Formula  Symmetry  System  Theory  Remark  Largest on-site spin moment [Bohr magnetons]
Sr3VN3  Cmcm  neutral N interstitial, 28-atom cell  r2SCAN  doubtful: differences from other cells or methods may come from unequal k-meshes, smearings or other settings  0.526
EuHBr  P4/nmm, tetragonal  (100) slab, 10.1 Å thick  HISS  -  6.844
AcCuTeO6  P312  -  BEEF-vdW  -  0.889